First-principles data

Formula  Symmetry  Case  Functional  Remark  Surface energy [J/m²]
LaSbS  P21/m  (10-1) surface  r2SCAN+rVV10  -  0.79
Ba2BiSbO6  Fm-3m  (311) surface  DFT-r2SCAN  -  0.96
Zr<sub>3</sub>O (10-12) surface  P6<sub>2</sub>22, #180  -  DFT-r2SCAN  -  1.85
Fe<sub>5</sub>BeB<sub>2</sub> (211) surface  I4/mcm, #140  -  DFT-r2SCAN  -  2.93
BeB<sub>10</sub>C<sub>4</sub> (001) surface  C2, #5  -  DFT-r2SCAN  may be polar  2.37
Nb<sub>12</sub>MoSn<sub>3</sub> (102) surface  Pmmm, #47  -  DFT-r2SCAN  -  2.30
V<sub>4</sub>MnFe<sub>3</sub> (110) surface  P4/mmm, #123  -  DFT-r2SCAN  -  2.56
Ni<sub>2</sub>CdPb (210) surface  Fm-3m, #225  no spin  r2SCAN+rVV10  -  0.93
Ti<sub>2</sub>MnNiSi<sub>2</sub> (011) surface  Pmn2<sub>1</sub>, #31  -  r2SCAN+rVV10  -  2.55
Ruddlesden-Popper Ca<sub>3</sub>Ru<sub>2</sub>O<sub>7</sub> (100) surface  -  -  DFT-r2SCAN  -  0.88
Cs<sub>5</sub>Ge<sub>2</sub>TeS<sub>6</sub> (11-1) surface  C2/m, #12  -  DFT-r2SCAN  -  0.13
Ni<sub>12</sub>Be<sub>5</sub>AlSi<sub>6</sub> (01-11) surface  P3, #143  no spin  DFT-r2SCAN  -  2.03